Sc3AgIn2 (space group #123) / DFT-r2SCAN / resistivity times mean free path, ρλ (along c) 17.63 10⁻¹⁶ Ω m²
HfZrNbN2 (space group #160) / DFT-r2SCAN / resistivity times mean free path, ρλ (along c) 8.121 10⁻¹⁶ Ω m²
HfAl2Si (space group #119) / DFT-PBEsol / resistivity times mean free path, ρλ (along c) 29.98 10⁻¹⁶ Ω m²
BaCuZnAs2 (space group #119) / DFT-r2SCAN / resistivity times mean free path, ρλ (along c) 26.85 10⁻¹⁶ Ω m²